Computed values

Crystal & System & Theory & Remark & Result \\
\hline
one O atom filling a single Rh vacancy 4.3 Å beneath the Al/Rh-terminated (110) facet of RhAl & O relaxes off the site & BEEF-vdW on rescaled rev-vdW-DF2 geometries & the same calculation in rev-vdW-DF2 missed its lab check on pure metals; run without spin, though it may be magnetic & reaction energy for substituting O for Rh, consuming H$_2$O(g) and releasing H$_2$(g) and Rh(s) 3.01 eV \\
W_Al in RuAl(110) (Al/Ru-terminated, site depth 2.1 Å) & - & RPBE on rescaled rev-vdW-DF2 geometries & the same calculation in rev-vdW-DF2 missed its lab check on pure metals & substitution energy of W for Al relative to bulk W and bulk Al 0.27 eV; energy of the impurity at this site relative to the same kind of site 4.2 Å deep (negative means more stable here) -0.02 eV \\
O_Co in CoSi$_2$(110) (Co/Si-terminated, site depth 3.8 Å) & O relaxes off the site & BEEF-vdW on rescaled rev-vdW-DF2 geometries & the same calculation in rev-vdW-DF2 missed its lab check on pure metals & ΔE$_{subst}$ with H$_2$O(g) → O + H$_2$(g) as the O source and ferromagnetic Co(s) as the Co sink 1.92 eV \\
Cu in place of one Si atom 2.7 Å below the Si-terminated hexagonal MoSi2(10-11) surface & - & BEEF-vdW on rescaled rev-vdW-DF2 geometries & the same calculation in rev-vdW-DF2 missed its lab check on pure metals & substitution energy of Cu for Si relative to bulk Cu and bulk Si 1.06 eV; energy of the impurity at this site relative to the same kind of site 4.5 Å deep (negative means more stable here) -0.12 eV \\
S in place of one W atom 4.6 Å below the W(100) surface & - & RPBE on rescaled rev-vdW-DF2 geometries & the same calculation in rev-vdW-DF2 missed its lab check on pure metals & reaction energy for substituting S for W, consuming H$_2$S(g) and releasing H$_2$(g) and W(s) 3.29 eV \\
one oxygen atom incorporated on the tantalum sublattice of Al$_3$Ta at 4.0 Å below the aluminum-terminated (110) face & O relaxes off the site & rev-vdW-DF2 & this method missed its lab check on pure metals & reaction energy for substituting O for Ta, consuming H$_2$O(g) and releasing H$_2$(g) and Ta(s) 0.57 eV \\
Zr substituted at the Ta position in non-crystalline Ta$_{36}$Si$_{14}$N$_{50}$ & mean over sites & PBEsol on r²SCAN geometries & not checked against measurements; a learned potential made the glass; only 1 site gave a value & substitutional defect formation energy (bulk Zr and bulk Ta reservoirs) -0.54 eV \\
MnP-type RhSi(011) slab in which one Rh atom 3.3 Å below the Si-terminated surface is replaced by Mg & axes b < a < c & rev-vdW-DF2 & this method missed its lab check on pure metals & substitution energy of Mg for Rh relative to bulk Mg and bulk Rh 1.65 eV \\
substitutional Cu on the Si site 3.1 Å below the Ni-terminated δ-Ni$_2$Si(100) surface & axes b < a < c & RPBE on rescaled rev-vdW-DF2 geometries & the same calculation in rev-vdW-DF2 missed its lab check on pure metals; the clean slab may be magnetic & substitution energy of Cu for Si relative to bulk Cu and bulk Si 1.80 eV \\
As-substituted Al$_3$Ti(110) (Al-terminated, one Al → As, site depth 4.0 Å) & - & rev-vdW-DF2 & this method missed its lab check on pure metals & ΔE$_{sub}$ (As from AsH$_3$(g) − 3/2 H$_2$(g), Al to Al(s)) -1.21 eV \\
P-substituted ScSi(010) (Sc-terminated, one Sc → P, site depth 4.8 Å) & axes c < a < b, P relaxes off the site & BEEF-vdW on rescaled rev-vdW-DF2 geometries & the same calculation in rev-vdW-DF2 missed its lab check on pure metals & ΔE$_{sub}$ (P from PH$_3$(g) − 3/2 H$_2$(g), Sc to Sc(s)) 2.79 eV \\
one ruthenium atom incorporated on the iridium sublattice of IrSi at 3.5 Å below the silicon-terminated (011) face & axes b < a < c & RPBE on rescaled rev-vdW-DF2 geometries & the same calculation in rev-vdW-DF2 missed its lab check on pure metals & substitution energy of Ru for Ir relative to bulk Ru and bulk Ir 0.37 eV \\
single substitutional Ru impurity in the surface plane of Cu(111) & - & rev-vdW-DF2 & this method missed its lab check on pure metals & substitution energy of Ru for Cu relative to bulk Ru and bulk Cu 1.43 eV; energy of the impurity at this site relative to the same kind of site 4.1 Å deep (negative means more stable here) 0.45 eV \\
W in place of one Ir atom 2.2 Å below the Ir(111) surface & - & r²SCAN+rVV10 on rescaled rev-vdW-DF2 geometries & the same calculation in rev-vdW-DF2 missed its lab check on pure metals & substitution energy of W for Ir relative to bulk W and bulk Ir -1.84 eV; energy of the impurity at this site relative to the same kind of site 4.4 Å deep (negative means more stable here) -0.54 eV \\
single Ge_Si defect 4.4 Å beneath the Si-terminated t-WSi$_2$(112) surface & - & r²SCAN+rVV10 on rescaled rev-vdW-DF2 geometries & the same calculation in rev-vdW-DF2 missed its lab check on pure metals & substitution energy of Ge for Si relative to bulk Ge and bulk Si 0.66 eV \\
single substitutional Sn impurity in the surface plane of Rh(111) & - & BEEF-vdW on rescaled rev-vdW-DF2 geometries & the same calculation in rev-vdW-DF2 missed its lab check on pure metals & E$_f$(Sn_Rh) with μ_Sn from solid α-Sn and μ_Rh from solid Rh -1.86 eV; energy of the impurity at this site relative to the same kind of site 4.3 Å deep (negative means more stable here) -1.31 eV \\
one tungsten atom incorporated on the tantalum sublattice of TaSi$_2$ at 0.8 Å below the silicon-terminated (10$\bar{1}$2) face & - & BEEF-vdW on rescaled rev-vdW-DF2 geometries & the same calculation in rev-vdW-DF2 missed its lab check on pure metals & substitution energy of W for Ta relative to bulk W and bulk Ta 0.38 eV; energy of the impurity at this site relative to the same kind of site 4.2 Å deep (negative means more stable here) -0.19 eV \\
one carbon atom incorporated on the molybdenum sublattice of Mo$_3$Si at 2.4 Å below the silicon-terminated (110) face & - & RPBE on rescaled rev-vdW-DF2 geometries & the same calculation in rev-vdW-DF2 missed its lab check on pure metals; a host atom moved far off its site & reaction energy for C substitution on the Mo site, consuming CH$_4$(g) and producing 2 H$_2$(g) and Mo(s) 4.32 eV; energy of the impurity at this site relative to the same kind of site 4.1 Å deep (negative means more stable here) -0.15 eV \\
N in place of one Ni atom in the top plane of the ferromagnetic Ni(111) surface & N relaxes off the site & r²SCAN+rVV10 on rescaled rev-vdW-DF2 geometries & the same calculation in rev-vdW-DF2 missed its lab check on pure metals; metastable, as the impurity lies lower away from the site & N_Ni defect formation energy with chemical potentials from gas-phase NH$_3$ minus 3/2 H$_2$ for N and the ferromagnetic elemental solid for Ni 2.10 eV; energy of the impurity at this site relative to the same kind of site 4.0 Å deep (negative means more stable here) -0.94 eV \\
Ru_Ti defect 1.8 Å beneath the Si-terminated (111) surface of C54-TiSi$_2$ & axes a < b < c & BEEF-vdW on rescaled rev-vdW-DF2 geometries & the same calculation in rev-vdW-DF2 missed its lab check on pure metals; the clean surface is partly reconstructed & substitution energy of Ru for Ti relative to bulk Ru and bulk Ti 0.67 eV; energy of the impurity at this site relative to the same kind of site 4.7 Å deep (negative means more stable here) 0.08 eV \\
Zn_Co in CoSi(100) (Co/Si-terminated, site depth 0.9 Å) & Zn relaxes off the site & RPBE on rescaled rev-vdW-DF2 geometries & the same calculation in rev-vdW-DF2 missed its lab check on pure metals; the clean slab may be magnetic & energy to replace one cobalt atom with zinc, using solid zinc and ferromagnetic solid cobalt as reservoirs 0.92 eV \\
Ir on W's site in amorphous W36Si14N50 & mean over sites & r²SCAN & not checked against measurements; a learned potential made the glass; the glass settled further at some sites & substitutional defect formation energy (bulk Ir and bulk W reservoirs) 0.22 eV \\
carbon replacing one aluminum atom in the outermost layer of the (111) surface of Al$_3$Sc terminated by aluminum and scandium & C relaxes off the site & RPBE on rescaled rev-vdW-DF2 geometries & the same calculation in rev-vdW-DF2 missed its lab check on pure metals; run without spin, though it may be magnetic & reaction energy for C substitution on the Al site, consuming CH$_4$(g) and producing 2 H$_2$(g) and Al(s) 2.97 eV; energy of the impurity at this site relative to the same kind of site 4.9 Å deep (negative means more stable here) -0.59 eV \\
one carbon atom incorporated on the niobium sublattice of NbSi$_2$ at 1.2 Å below the silicon-terminated (10$\bar{1}$2) face & C relaxes off the site & rev-vdW-DF2 & this method missed its lab check on pure metals; metastable, as the impurity lies over 1 eV lower away from the site & reaction energy for C substitution on the Nb site, consuming CH$_4$(g) and producing 2 H$_2$(g) and Nb(s) 5.67 eV; energy of the impurity at this site relative to the same kind of site 4.1 Å deep (negative means more stable here) -1.13 eV \\